Computed values

crystal  symmetry  system  theory  remark  formation energy [eV]
SrAu3In3  Pmmn  neutral B interstitial, 28-atom cell, from the pure elements  PBEsol  doubtful  2.00